Compound, Symmetry, Case, Functional, Remark, Result
tetragonal Zr3GeO8, "I-42m, no. 121", "Na_Zr (8-fold site), sublattice concentration 1/6", LDA, -, total spin magnetic moment of the cell 2.997 Bohr magnetons; largest on-site spin moment 0.450 Bohr magnetons
trigonal WMoSeTe3, "P3m1, no. 156", "Sb_W (next to 6 Se), 12.5% Sb doping", r2SCAN+rVV10, doubtful, total spin magnetic moment of the cell 0.125 Bohr magnetons; largest on-site spin moment 0.032 Bohr magnetons
orthorhombic Mg3V2O8, "Cmce, no. 64", "Ti_Mg (site 2 of 2), sublattice concentration 1/6", PBEsol, -, total spin magnetic moment of the cell 2 Bohr magnetons; largest on-site spin moment 0.493 Bohr magnetons
monoclinic In5Ga2PSb6, "Cm, no. 8", "V_Ga^{0} (site 1 of 2), 42-atom supercell", r2SCAN, "doubtful: the moment doesn't fit the electron count, so bands are partly filled on this k-mesh", total spin magnetic moment of the cell 0.795 Bohr magnetons; largest on-site spin moment 0.138 Bohr magnetons
trigonal K2Pb2AsSb, "P3m1, no. 156", "V_Sb^{0}, 24-atom supercell", PBEsol, doubtful, total spin magnetic moment of the cell 0.324 Bohr magnetons; largest on-site spin moment 0.027 Bohr magnetons
orthorhombic CaInCl3, "Cmcm, no. 63", "H_i^{0}, 30-atom supercell", BEEF-vdW, -, total spin magnetic moment of the cell 1 Bohr magnetons; largest on-site spin moment 0.256 Bohr magnetons
sillimanite (Al2SiO5), Pnma, "C substituting for O (next to 1 Al and 1 Si), 1 in 20", BEEF-vdW, -, total spin magnetic moment of the cell 2 Bohr magnetons; largest on-site spin moment 0.817 Bohr magnetons
BSF, Amm2, "Cl substituting for S, 1 in 8", MS-B86bl, "doubtful: the moment doesn't fit the electron count, so bands are partly filled on this k-mesh", total spin magnetic moment of the cell 0.564 Bohr magnetons; largest on-site spin moment 0.090 Bohr magnetons
rock-salt PbSe, Fm-3m, "Te substituting for Pb, 1 in 16", PBEsol, doubtful, total spin magnetic moment of the cell 0.250 Bohr magnetons; largest on-site spin moment 0.090 Bohr magnetons
tetragonal KLaTi2O6, "P4/mmm, no. 123", "N_O (site 3 of 3), sublattice concentration 1/24", r2SCAN, -, total spin magnetic moment of the cell 1.001 Bohr magnetons; largest on-site spin moment 0.524 Bohr magnetons
L12 MnPt3, "Pm-3m, no. 221", "Zn_Pt, sublattice concentration 1/24", HSE06, doubtful, total spin magnetic moment of the cell 38.47 Bohr magnetons
tetragonal Ag2SbAlTe4, "I-4, no. 82", "Zn_Ag (site 2 of 2), sublattice concentration 1/10", LDA, doubtful, total spin magnetic moment of the cell 0.000 Bohr magnetons; largest on-site spin moment 0.000 Bohr magnetons
trigonal Cs2PtF6, "P-3m1, no. 164", "Sr_Cs, 25% Sr doping", PBEsol, -, total spin magnetic moment of the cell 1 Bohr magnetons; largest on-site spin moment 0.651 Bohr magnetons
V2CrGaO6, R3, "Mn substituting for V (site 1 of 2), 1 in 8", r2SCAN+rVV10, -, total spin magnetic moment of the cell 6 Bohr magnetons; largest on-site spin moment 3.897 Bohr magnetons
monoclinic TiMo2CrN4, "Cm, no. 8", "O_N (next to 3 Cr and 3 Ti), sublattice concentration 1/16", HSE12, "doubtful: the cells may differ in a second way, such as a distortion that only some of them made, so their differences needn't come from the stated change", total spin magnetic moment of the cell 0.667 Bohr magnetons; largest on-site spin moment 2.489 Bohr magnetons
β-TeI, C2/m, "Sb substituting for Te (5-fold site), 1 in 12", TM, -, total spin magnetic moment of the cell 1 Bohr magnetons; largest on-site spin moment 0.213 Bohr magnetons
rhombohedral Hf2Mn3Ga, "R-3m, no. 166", "Mn_Ga^{0}, 24-atom supercell", HSE06, doubtful, total spin magnetic moment of the cell 33.44 Bohr magnetons
tetragonal CaWO4, -, "Ru_Ca, 10% Ru doping", rev-vdW-DF2, -, total spin magnetic moment of the cell 4 Bohr magnetons; largest on-site spin moment 3.256 Bohr magnetons
orthorhombic Rb2Mn3S4, "Ibam, no. 72", "O_i^{0}, 36-atom supercell", PBEsol, not the ground state; doubtful: it relaxed to a cell whose proportions differ from the given one's by over 8%, total spin magnetic moment of the cell 56 Bohr magnetons; largest on-site spin moment 4.220 Bohr magnetons
monoclinic InCrGaF6, "C2, no. 5", "In_i^{0}, 27-atom supercell", r2SCAN, -, total spin magnetic moment of the cell 11 Bohr magnetons; largest on-site spin moment 3.227 Bohr magnetons
tetragonal Fr2ScAgCl6, "I4/mmm, no. 139", "S_Cl, sublattice concentration 1/18", EV93, -, total spin magnetic moment of the cell 1.007 Bohr magnetons; largest on-site spin moment 0.474 Bohr magnetons
Rb2ZrClBr5, I4mm, "neutral Cl vacancy, 36-atom cell", r2SCAN, -, total spin magnetic moment of the cell 1 Bohr magnetons; largest on-site spin moment 0.388 Bohr magnetons
orthorhombic GeF2, "P2_12_12_1, no. 19", "Cu_Ge, sublattice concentration 1/8", rVV10, -, total spin magnetic moment of the cell 1 Bohr magnetons; largest on-site spin moment 0.654 Bohr magnetons
triclinic Cu3Mo2O9, "P-1, no. 2", "H_O (site 3 of 9), sublattice concentration 1/18", AK13, -, total spin magnetic moment of the cell 4.999 Bohr magnetons; largest on-site spin moment 0.576 Bohr magnetons
monoclinic ZnInF5, "C2/c, no. 15", "Se_F (site 1 of 3), sublattice concentration 1/20", PBEsol, -, total spin magnetic moment of the cell 1 Bohr magnetons; largest on-site spin moment 0.571 Bohr magnetons
2H-NbSe2, P63/mmc, "Ru substituting for Nb, 1 in 8", rVV10, doubtful, total spin magnetic moment of the cell 2.506 Bohr magnetons; largest on-site spin moment 0.308 Bohr magnetons
triclinic Co2NiCu3Al6, "P1, no. 1", "Li_Cu (site 2 of 3), sublattice concentration 1/9", PBEsol, doubtful, total spin magnetic moment of the cell 0.327 Bohr magnetons
tetragonal RbLaSiC4N8, "I-4, no. 82", "V_N^{0} (3-fold site), 30-atom supercell", optB86b-vdW, -, total spin magnetic moment of the cell 1 Bohr magnetons; largest on-site spin moment 0.239 Bohr magnetons
trigonal Pb2Bi2Se5, "P-3m1, no. 164", "In_Pb, sublattice concentration 1/8", rev-vdW-DF2, "doubtful: the moment doesn't fit the electron count, so bands are partly filled on this k-mesh", total spin magnetic moment of the cell 0.552 Bohr magnetons; largest on-site spin moment 0.104 Bohr magnetons
pyrochlore In2Si2O7, -, "Se_In, sublattice concentration 1/8", PBEsol, doubtful: the cell isn't fully relaxed, total spin magnetic moment of the cell 1 Bohr magnetons; largest on-site spin moment 0.293 Bohr magnetons
M'-type GdTaO4, -, "Te_Ta, sublattice concentration 1/4", PBEsol+SOC, doubtful, total spin magnetic moment of the cell 26.82 Bohr magnetons; largest on-site spin moment 6.733 Bohr magnetons; maximum on-site orbital magnetic moment (absolute value) 0.017 Bohr magnetons
tetragonal Ba2CrO3F, "P4/nmm, no. 129", "V_Ba^{0} (next to 9 O), 28-atom supercell", LDA+U, -, total spin magnetic moment of the cell 10 Bohr magnetons; largest on-site spin moment 2.824 Bohr magnetons